Calculated properties

Q: What does r²SCAN give for Sc8Fe3RuPd4 (space group I4/mmm, #139)?
A: The a is 6.429 angstrom, the lattice constant c is 12.80 angstrom, the calculated density is 6.617 g cm⁻³, the ⟨dNN⟩ is 2.740 angstrom, the minimum first-shell distance around Sc is 2.703 angstrom and the longest Sc bond length in the first coordination shell is 3.413 angstrom.

Q: What does r²SCAN give for Sc2InSe (space group R-3m, #166)?
A: The a is 3.693 angstrom, the lattice constant c is 22.84 angstrom, the calculated density is 5.239 g cm⁻³, the ⟨dNN⟩ is 2.780 angstrom, the minimum first-shell distance around In is 3.032 angstrom and the longest In bond length in the first coordination shell is 3.032 angstrom.

Q: What does r²SCAN give for MnPt4Zn3 (space group Pmmm, #47)?
A: The a is 3.506 angstrom, the cell parameter along the b axis is 4.052 angstrom, the lattice constant c is 8.078 angstrom, the calculated density is 14.92 g cm⁻³ and the ⟨dNN⟩ is 2.670 angstrom.

Task: estimate the PBEsol result for HgGeTe (space group C2/m) (at 1 GPa).
Answer: a 19.04 angstrom, cell parameter along the b axis 3.994 angstrom, lattice constant c 4.366 angstrom, calculated density 8.020 g cm⁻³, ⟨dNN⟩ 2.818 angstrom and minimum first-shell distance around Hg 2.882 angstrom